Calculated properties

| Crystal | Space group | System | Method | DOS within ~0.2 eV of EF [states/eV per atom] |
|---|---|---|---|---|
| In3NAs2 | P3m1 | - | rSCAN | 0.108 |
| Ni1 Pt2 Si4 Zr1 | Pm | +1.2% uniaxial strain along [001] | DFT (r2SCAN) | 0.496 |